* orthorhombic FeLuMn2O9Sr2 (space group Pnma): r2SCAN+U bulk modulus 173 GPa
* rhombohedral Ca7O12Ru2 (space group R32): r²SCAN density 4.10 g/cm³, energy above competing phases 6 meV/atom, cohesive energy 5.52 eV/atom
* orthorhombic boron trifluoride (space group P212121), gap: G0W0: G0W0 from r2SCAN calculated least direct gap by G0W0, before the exciton 14.61 eV
* monoclinic bismuth sulfate (space group C2/c): r2SCAN+rVV10 volume 13.9 Å³ per atom
* Cu3Al2O6 (space group C2/m): r2SCAN+U calculated least direct gap 1.88 eV
* trigonal CoO4Sr2Zn (space group P3121): r2SCAN+U density 4.95 g/cm³, energy above competing phases 37 meV/atom
* monoclinic Cu3O6Y (space group C2/m): r²SCAN density 4.85 g/cm³, energy above competing phases 145 meV/atom, cohesive energy 4.61 eV/atom
* orthorhombic AlBMnO5 (space group Pnma): r2SCAN+U volume 9.3 Å³ per atom
* monoclinic B3N8P3 (space group Cc), spin-unpolarized: HSE06 calculated least direct gap 5.09 eV, density 3.44 g/cm³
* orthorhombic vanadium pentoxide (space group Pnma): G0W0 with the Bethe-Salpeter equation (from r2SCAN) (remark: estimated for the indirect exciton, with the direct one at 2.63 eV) calculated optical gap by G0W0 and the Bethe-Salpeter equation 2.48 eV [experiment: V2O5 (Pmmn): band gap = 2.3 eV]
* NiPdGe (space group Pnma): r²SCAN (remark: the crystal is unstable) energy given off on taking up solid S 0.66 eV per S atom
* monoclinic Cu2MgSiTe4 (space group C2/m): r2SCAN+rVV10 (remark: without spin-orbit coupling) calculated band gap 0.09 eV
* trigonal BMo3 (space group P-31m): r²SCAN volume 13.8 Å³ per atom
* monoclinic Cu2MoO5 (space group P21/c): r2SCAN+U (remark: not an altermagnet) spin polarisation of a current along its best direction 0.00 %, largest altermagnetic splitting 0.00 eV, mean altermagnetic splitting 0.000 eV
* Ra2Fe3O6(O2) (space group I-42m): HSE06 calculated band gap 3.05 eV
* perovskite-type rubidium niobate (space group Amm2): r²SCAN net moment 0.00 μB per atom